At the GGA-PBEsol level, SrLa3Ag2Zn2 (Cm) shows a mean Sr–neighbor distance (7 nearest neighbors) of 3.286 Å and a mean La–neighbor distance (7 nearest neighbors) of 3.192 Å.
At the GGA-PBEsol level, BaSr2RuO5 (Imm2) shows a mean Sr–neighbor distance (7 nearest neighbors) of 2.683 Å.